First-principles data

Within PBEsol on HSE06 geometries, Ga on Hf's site next to Y on Hf's site in HfZrO4 (space group Pc) (polar orthorhombic phase, Hf and Zr in alternate (001) planes, charge -1, spin 1/2, about C1 symmetry) (remark: a lower, rearranged state exists) is found to have a net spin on all the Ga atoms of -0.01 electrons, a net spin on all the Hf atoms of 0.00 electrons, a net spin on all the O atoms of 1.02 electrons, a net spin on all the Y atoms of 0.00 electrons and a net spin on all the Zr atoms of -0.01 electrons.
Within r2SCAN on HSE06 geometries, a ruthenium-for-gallium substitution in wurtzite GaN (charge +2, spin 1/2, about Cs symmetry) is found to have a net spin on all the Ga atoms of 0.07 electrons, a net spin on all the N atoms of 0.32 electrons and a net spin on all the Ru atoms of 0.60 electrons.
The sulfur-zinc pair (S_O–Zn_Ga) in beta-Ga2O3 (charge 0, spin 1/2, on the Ga site with 4 O at a mean 1.84 Å and the O site with 3 Ga at a mean 1.91 Å, about Cs symmetry) was studied in DD-PBE0 on HSE06 geometries (remark: this charge is never the stable one), where its net spin on all the Ga atoms equals 0.00 electrons, its net spin on all the O atoms equals 0.25 electrons, its net spin on all the S atoms equals 0.73 electrons and its net spin on all the Zn atoms equals 0.02 electrons.
Within HSE06 hybrid DFT, a gallium-for-zirconium substitution in m-ZrO2 (charge +1, spin 1, about C1 symmetry) (remark: a lower, rearranged state exists) is found to have a net spin on all the Ga atoms of -0.01 electrons, a net spin on all the O atoms of 2.07 electrons and a net spin on all the Zr atoms of -0.06 electrons.
Within DD-PBE0 on HSE06 geometries, a niobium-for-gallium substitution in cubic GaP (charge +1, spin 1/2, about D2d symmetry) is found to have a net spin on all the Ga atoms of 0.13 electrons, a net spin on all the Nb atoms of 0.78 electrons and a net spin on all the P atoms of 0.09 electrons.